DFT results

Calculations on an interstitial H atom next to an As dopant on a Ge site in rutile GeO₂ (P4₂/mnm) (charge +1, spin 1/2, about C1 symmetry, nucleus: Ge with 6 O at 1.85 to 1.91 Å, 3.41 Å from the atom with the most spin) with PBEsol on HSE06 geometries (remark: this charge is never the stable one; the isotropic part lacks core polarization) yield a ⁷³Ge isotropic HF parameter a of -23.0 MHz and an anisotropic ⁷³Ge hyperfine coupling constant b (A∥ = a + 2b) of -0.33 MHz.
With hybrid DFT (HSE06), we obtain for a single vacancy next to Ga at a substitutional site in Ge (at the measured lattice, charge 0, spin 1/2, about Cs symmetry, nucleus: Ge with 4 Ge at 2.45 to 2.46 Å, 4.15 Å from the atom with the most spin, mean of 2 alike) (remark: sensitive to the k-mesh; rough, as it's sensitive to the k-mesh; the isotropic part lacks core polarization) a ⁷³Ge isotropic HF parameter a of -13.7 MHz and an anisotropic ⁷³Ge hyperfine coupling constant b (A∥ = a + 2b) of -1.98 MHz.